With r2SCAN meta-GGA, we obtain for a (010) slab of triclinic scandium tantalate (ScTaO$_{4}$) in P$\bar{1}$, No. 2 (thickness t = 15.3 Å) a surface energy of 2.09 J/m2.
With PET-OMat-S (machine-learned potential), we obtain for a (010) slab of orthorhombic ZrTiNiSi$_{3}$ (zirconium titanium nickel silicide) in Amm2, No. 38 (thickness t = 5.6 Å) a surface energy of 1.75 J/m2.
Calculations on a (111) slab of cubic La-Mn-Ga compound La$_{2}$MnGa$_{6}$ in Fm$\bar{3}$m, No. 225 (thickness t = 5.1 Å) with MACE-MPA-0 (machine-learned potential) yield a surface energy of 0.98 J/m2.
With GGA-PBEsol, we obtain for a (11$\bar{2}$0) slab of 1H-CaAlSi (thickness t = 6.3 Å) a surface energy of 1.14 J/m2.